Calculations on an adatom of aluminum on Al3Sc(100) (AuCu3 structure type) with both Al and Sc in the top layer (most stable termination, unreconstructed) with r2SCAN (remark: not checked against measurements) yield an attempt frequency (Vineyard) of 20 THz and a modulus of the imaginary vibrational frequency at the saddle point of 1.3 THz. Calculations on an adsorbed Rh atom on Rh/Si-terminated RhSi(010) (MnP structure) (unreconstructed surface) with r2SCAN (remark: not checked against measurements) yield a hop-rate prefactor along [100] (Vineyard, harmonic approximation) of 5.6 THz and a magnitude of the imaginary phonon frequency at the diffusion saddle point, along [100] of 2.3 THz.